Crystal & Symmetry & System & Theory & Remark & Result \\
\hline
La2PdNiBi2 & P-6m2 & - & PET-OMat-S (machine-learned potential) & - & elastic stiffness c44 30.91 GPa; νH 0.355; vL (polycrystal) 3.277 km/s; S-wave velocity of the polycrystalline material 1.552 km/s; ΘD (elastic) 175.2 K \\
C5H5BrClN & Pca21 & at 2 GPa & HSE06+D3(BJ) & doubtful: the cell isn't fully relaxed & calculated energy gap 3.96 eV \\